First-principles data

AlMg5Pd (P4/mmm, #123), tin incorporated on the magnesium sublattice (Sn_Mg) (14-fold site), on 1 of 20 sublattice sites by r²SCAN+rVV10 → substitution energy 0.14 eV
Cr3Hf2Si (P63/mmc, #194), niobium incorporated on the hafnium sublattice (Nb_Hf), on 1 of 12 sublattice sites by SOGGA (remark: doubtful: it includes the strain energy of another functional's geometry) → substitution energy -0.03 eV